Computed values

formula & symmetry & system & theory & remark & result \\
\hline
Nb1 Se6 Zr2 & - & As$_{\mathrm{Se}}$ (next to 1 Nb and 2 Zr) in a sheet, 1 of 18 replaced & hybrid DFT (HSE06) & doubtful & density of electronic states g(E) within roughly 0.4 eV on either side of the Fermi level 0.273 states/eV per atom \\
Hf1 Sb2 & P4/nmm & - & OFR2 & doubtful & density of electronic states g(E) within roughly 0.4 eV on either side of the Fermi level 0.343 states/eV per atom \\
In7 Y1 & Fm-3m & Cd$_{\mathrm{In}}$ (next to 10 In and 2 Y), 1 of 28 replaced & mBEEF & - & density of electronic states g(E) within roughly 0.4 eV on either side of the Fermi level 0.465 states/eV per atom \\
Ca1 Pt4 Sn2 Y1 & P-6m2 & Au$_{\mathrm{Pt}}$ (next to 3 Ca, 4 Pt, 3 Sn and 1 Y), 1 of 16 replaced & DFT (PBEsol) & - & density of electronic states g(E) within roughly 0.4 eV on either side of the Fermi level 0.469 states/eV per atom \\
Heusler HfCo$_2$Ga & - & V$_{\mathrm{Ga}}$[0], simulation box of 32 atoms & hybrid DFT (HSE06) & - & density of electronic states g(E) within roughly 0.4 eV on either side of the Fermi level 0.588 states/eV per atom; degree of spin polarisation around E$_F$ -42.08 %; total spin moment per cell 18.75 μ_B; maximum site-projected spin moment 1.607 μ_B \\
Ag1 Al3 Ge2 La3 & P31m & V$_{\mathrm{Ge}}$[0], simulation box of 27 atoms & HSE03 & - & density of electronic states g(E) within roughly 0.4 eV on either side of the Fermi level 0.421 states/eV per atom \\
Cr5 V3 & Im-3m & Ni$_{\mathrm{Cr}}$ (next to 8 Cr), 1 of 20 replaced & DFT (LDA) & - & density of electronic states g(E) within roughly 0.4 eV on either side of the Fermi level 0.839 states/eV per atom \\
Al2 Pd1 Pt1 Zr2 & P-6m2 & Au$_{\mathrm{Pd}}$, 1 of 6 replaced & r2SCAN+SOC & - & density of electronic states g(E) within roughly 0.4 eV on either side of the Fermi level 0.613 states/eV per atom \\
Al1 Y2 Zn1 & Fm-3m & - & r2SCAN+D3(BJ)-ATM & - & density of electronic states g(E) within roughly 0.4 eV on either side of the Fermi level 0.564 states/eV per atom \\
Ga1 Mn4 V3 & Pmmm & - & DFT (r2SCAN) & doubtful & density of electronic states g(E) within roughly 0.4 eV on either side of the Fermi level 0.487 states/eV per atom; degree of spin polarisation around E$_F$ 14.25 %; maximum site-projected spin moment 3.044 μ_B \\
Cu3Ge & P63/mmc & neutral Cu-on-Ge antisite, 24-atom cell & optPBE-vdW & - & density of electronic states g(E) within roughly 0.4 eV on either side of the Fermi level 0.308 states/eV per atom \\
C49 TiSi$_2$ & Cmcm & - & optB88-vdW & - & density of electronic states g(E) within roughly 0.4 eV on either side of the Fermi level 0.292 states/eV per atom \\